First-principles data

| Formula | Symmetry | Case | Theory | Remark | Result |
|---|---|---|---|---|---|
| Mn₂PBr | R-3m, #166 | - | SevenNet-0 (machine-learned potential) | not the ground state | elastic constant C44 7.62 GPa; Poisson's ratio (Hill average) 0.375; longitudinal speed of sound in a polycrystal 4.246 km/s; transverse speed of sound in a polycrystal 1.901 km/s; elastic Debye temperature 237.5 K |
| PbSi₅C₆ | P3m1, #156 | - | PET-MAD-S 1.6 (machine-learned potential) | - | shear modulus (Hill average) 137.5 GPa; Young's modulus (Hill average) 330.7 GPa; elastic constant C11 392.2 GPa; elastic constant C12 98.98 GPa; elastic constant C13 61.99 GPa; elastic constant C33 436.9 GPa |
| WTa₂N₃ | P-6, #174 | - | PET-OMAD-S (machine-learned potential) | - | bulk modulus 320 GPa |
| V₂WNbS₈ | P-6m2, #187 | spins ferromagnetic | DFT (LDA) | doubtful: it includes the strain energy of another functional's geometry | formation energy -1.1 eV per atom |
| HgZnSe2 | P3m1 | P3m1 order with 38% unlike pairs | PBE+D3(BJ) | doubtful: it includes the strain energy of another functional's geometry | formation energy -0.4 eV per atom |
| Ni₃Co₃RuFe | P-4m2, #115 | -2% uniaxial strain along [100] | DFT (PBE) | - | net magnetic moment 1.3 μB per atom |
| ScGa₃O₆ | R3, #146 | - | DFT (PBE) | - | hole mass (harmonic mean over directions) 1.956 m_e; shear modulus (Hill average) 78.21 GPa; Young's modulus (Hill average) 205.9 GPa; elastic constant C11 325.4 GPa; elastic constant C12 157.2 GPa |
| BaCaTi2O6 | P4mm | +3% biaxial strain in the (001) plane, other dimensions held | HSEsol | - | computed band gap 3.1 eV |
| ordered Nb₀.₅Ta₀.₅WMo₂ | R-3m, #166 | - | PET-OMat-S (machine-learned potential) | without LO-TO splitting | highest zone-center phonon frequency 246 cm⁻¹ |
| Ni₃Co₃Fe₂ | Pmmm, #47 | - | MEAM (force field) | without LO-TO splitting | highest zone-center phonon frequency 302 cm⁻¹ |
| NiCuF₄ | Cmmm, #65 | +3% uniaxial strain along [100], other dimensions held | WC | - | computed band gap 0.0 eV |
| TaN | P6₃/mmc, #194 | - | DFT (PBEsol) | - | density of states at the Fermi level 0.279 states/eV per atom; mean Fermi velocity 4.551 10⁵ m/s; energy relative to the P-62m structure 212.1 meV/atom |